Calculated properties

monoclinic HfO2 (P21/c), Zr on Hf's site next to interstitial Cu, charge +2, spin 1/2, about C1 symmetry / HSE06 / total spin population on the Cu atoms 0.64 electrons / total spin population on the Hf atoms -0.01 electrons / total spin population on the O atoms 0.37 electrons / total spin population on the Zr atoms 0.00 electrons
tetragonal hafnium(IV) silicate (I41/amd), Cu_{Hf} center, charge -1, spin 1, about C2v symmetry / HSE06 / total spin population on the Cu atoms 1.09 electrons / total spin population on the Hf atoms 0.00 electrons / total spin population on the O atoms 0.90 electrons / total spin population on the Si atoms 0.01 electrons